## Zr substituted at the Ta position in non-crystalline Ta50Si20N30, averaged over sites
r²SCAN results
remark: not checked against measurements; a learned potential made the glass; sites were chosen for an easy hop of the host's atom
attractive interaction energy with a neighbouring Ta vacancy (negative if repulsive): 0.32 eV
vacancy-assisted diffusion activation energy measured from the Ta self-diffusion value (difference of migration barriers, less the binding to the vacancy): -0.85 eV